Simulation summary

| Formula | Case | Functional | Distance from the Zr atom to its nearest neighbour, S (charge +2) [Å] | Displacement of the Zr atom from the lattice site (charge +2) [Å] | Distance from the Zr atom to its nearest neighbour, S (charge +1) [Å] | Displacement of the Zr atom from the lattice site (charge +1) [Å] |
|---|---|---|---|---|---|---|
| zinc-blende cadmium(II) sulfide | substitutional Zr impurity at the Cd site | HSE | 2.42 | 0.04 | 2.49 | 0.04 |